Calculated properties

Q: What does r2SCAN meta-GGA give for dissolved Mo in Hf (space group P63/mmc) (remark: this method missed its lab check on differences between solutes)?
A: The equilibrium E_a for diffusion via vacancies, from the ground-state site is 3.04 eV.

Q: What does RPBE on r2SCAN geometries give for dissolved Sc in Ti (space group P63/mmc) (remark: the same calculation in r2SCAN missed its lab check on differences between solutes; this route is in doubt)?
A: The equilibrium E_a for diffusion via vacancies, from the ground-state site is 2.55 eV.

Task: estimate the optB86b-vdW on r2SCAN geometries result for Cd in solid solution in tungsten (space group Im-3m) (remark: the same calculation in r2SCAN missed its lab check on differences between solutes).
Answer: equilibrium E_a for diffusion via vacancies, from the ground-state site 4.56 eV